Crystal	Symmetry	System	Method	Mean distance to the nearest neighbour [Å]	Shortest distance from Al to its first shell of neighbours [Å]	Longest distance from Al to its first shell of neighbours [Å]
W2AlC	P6_3/mmc, #194	+1.12% [11-20]/[0001] shear strain	r2SCAN	2.279	2.757	2.982